[HSE06] Ga3 In4 Sb7 [Imm2], neutral gallium vacancy defect (VGa) (site 2 of 3), cell size N_atoms = 28: calculated highest occupied to lowest unoccupied eigenvalue gap = 0.000 eV
[PBEsol] Ge7 S2 Se1 Te4 [Cm]: calculated highest occupied to lowest unoccupied eigenvalue gap = 0.177 eV
[HSE06] Al1 As7 Ga7 Sb1 [R3m], neutral aluminum-on-arsenic antisite (AlAs) (site 3 of 7), cell size N_atoms = 48: calculated highest occupied to lowest unoccupied eigenvalue gap = 0.000 eV
[r2SCAN] Al1 B1 In2 Sb4 [Pmm2], silicon on the boron site (SiB), on 1 of 4 sublattice sites: calculated highest occupied to lowest unoccupied eigenvalue gap = 0.000 eV
[HSE06] Ca1 O5 V2 [Pmmn]: calculated highest occupied to lowest unoccupied eigenvalue gap = 3.374 eV, highest spin magnetic moment among all atomic sites = 0.774 Bohr magnetons
[BLYP] CsGeO6I [P312], neutral I interstitial, 27-atom cell: calculated highest occupied to lowest unoccupied eigenvalue gap = 0.000 eV
[rVV10] Cr2S3Se [P3m1]: calculated highest occupied to lowest unoccupied eigenvalue gap = 0.120 eV
[SCAN] Pb3 Se2 Te1 [P-3m1], neutral tellurium vacancy defect (VTe), cell size N_atoms = 24: calculated highest occupied to lowest unoccupied eigenvalue gap = 0.000 eV
[PBEsol] rubidium hexafluorohafnate(IV) [P-3m1], calcium on the rubidium site (CaRb), on 1 of 6 sublattice sites: calculated highest occupied to lowest unoccupied eigenvalue gap = 0.000 eV
[r2SCAN] Hf2 Pd4 Si4 Zr1 [C2/m], neutral hafnium-on-palladium antisite (HfPd), cell size N_atoms = 33: calculated highest occupied to lowest unoccupied eigenvalue gap = 0.000 eV
[PBEsol] Ge6 S3 Se1 Te2 [P1], bismuth on the tellurium site (BiTe) (site 1 of 2), on 1 of 4 sublattice sites: calculated highest occupied to lowest unoccupied eigenvalue gap = 0.000 eV
[DSH] Al1 Lu2 O6 Sc1 [C2/m], titanium on the scandium site (TiSc), on 1 of 4 sublattice sites: calculated highest occupied to lowest unoccupied eigenvalue gap = 4.496 eV, net μ_spin per cell = 1 Bohr magnetons, highest spin magnetic moment among all atomic sites = 0.768 Bohr magnetons
[DD-r2SCANH] paratellurite (tellurium(IV) oxide), lithium on the tellurium site (LiTe), 6.25% Li doping: calculated highest occupied to lowest unoccupied eigenvalue gap = 1.853 eV, net μ_spin per cell = 1 Bohr magnetons, highest spin magnetic moment among all atomic sites = 0.211 Bohr magnetons
[DD-r2SCANH] As1 Bi1 Mg2 O6 [Cmcm], phosphorus on the oxygen site (PO) (3-fold site), 4.17% P doping: calculated highest occupied to lowest unoccupied eigenvalue gap = 3.357 eV, net μ_spin per cell = 1 Bohr magnetons, highest spin magnetic moment among all atomic sites = 0.355 Bohr magnetons
[WC] Al4 As1 Ga1 P4 [I-4], neutral gallium-on-phosphorus antisite (GaP), cell size N_atoms = 40: calculated highest occupied to lowest unoccupied eigenvalue gap = 0.044 eV
[HSE06] CdAl4P4Se [R3m], neutral P vacancy (site 2 of 4), 40-atom cell: calculated highest occupied to lowest unoccupied eigenvalue gap = 0.000 eV
[r2SCAN0] Sn6Ge7Si3 [Pm], neutral Ge-on-Si antisite (site 2 of 3), 32-atom cell: calculated highest occupied to lowest unoccupied eigenvalue gap = 0.000 eV
[PBEsol] Cu2 Se3 Si1 Te1 Zn1 [Cm], mercury on the copper site (HgCu), on 1 of 8 sublattice sites: calculated highest occupied to lowest unoccupied eigenvalue gap = 0.000 eV
[HSE06] CaCuW2O8 [P-1], P substituting for O (site 4 of 4), 1 in 32: calculated highest occupied to lowest unoccupied eigenvalue gap = 1.749 eV, net μ_spin per cell = 3 Bohr magnetons, highest spin magnetic moment among all atomic sites = 0.773 Bohr magnetons
[rVV10] WMoSSe3 [P-6m2], Sb substituting for Mo, 1 in 6: calculated highest occupied to lowest unoccupied eigenvalue gap = 0.000 eV
[HSE06] copper(II) tantalate [Imm2]: calculated highest occupied to lowest unoccupied eigenvalue gap = 3.182 eV, highest spin magnetic moment among all atomic sites = 0.754 Bohr magnetons
[Hartree-Fock] Hf5 K4 O12 [P-3m1], neutral oxygen vacancy defect (VO) (3-fold site), cell size N_atoms = 42: calculated highest occupied to lowest unoccupied eigenvalue gap = 7.473 eV
[TM] KSnH [P-1], In substituting for Sn, 1 in 12: calculated highest occupied to lowest unoccupied eigenvalue gap = 0.065 eV
[HSE06] Ba3SiO5 [I4/mcm], Rh substituting for Si, 1 in 4: calculated highest occupied to lowest unoccupied eigenvalue gap = 2.017 eV, net μ_spin per cell = 1 Bohr magnetons, highest spin magnetic moment among all atomic sites = 0.572 Bohr magnetons
[SOGGA11] CaSn3S4 [Cmmm], P substituting for S (next to 2 Ca and 4 Sn), 1 in 16: calculated highest occupied to lowest unoccupied eigenvalue gap = 0.000 eV
[HSE06] Al1 As6 In6 Sb1 [R3m]: calculated highest occupied to lowest unoccupied eigenvalue gap = 0.119 eV
[HSE06] La1 O2 [Immm], titanium on the lanthanum site (TiLa), on 1 of 10 sublattice sites: calculated highest occupied to lowest unoccupied eigenvalue gap = 2.422 eV, net μ_spin per cell = 1 Bohr magnetons, highest spin magnetic moment among all atomic sites = 0.735 Bohr magnetons
[DD-r2SCANH] Mg1 Mn1 O8 Se2 [I-4m2], neutral magnesium-on-selenium antisite (MgSe) (site 2 of 2), cell size N_atoms = 36: calculated highest occupied to lowest unoccupied eigenvalue gap = 3.038 eV, net μ_spin per cell = 11 Bohr magnetons, highest spin magnetic moment among all atomic sites = 4.645 Bohr magnetons
[optPBE-vdW] Al5 In1 P5 Sb1 [Cm], neutral phosphorus vacancy defect (VP) (site 3 of 5), cell size N_atoms = 36: calculated highest occupied to lowest unoccupied eigenvalue gap = 0.000 eV
[rVV10] S4 Se2 Zr3 [P-3m1], neutral zirconium vacancy defect (VZr) (next to 6 S), cell size N_atoms = 36: calculated highest occupied to lowest unoccupied eigenvalue gap = 0.000 eV
[LDA] Cu1 Hg2 In1 S4 [Pmn2_1], lead on the copper site (PbCu), on 1 of 4 sublattice sites: calculated highest occupied to lowest unoccupied eigenvalue gap = 0.000 eV
[LDA] La5Rh2Bi [Fmmm]: calculated highest occupied to lowest unoccupied eigenvalue gap = 0.000 eV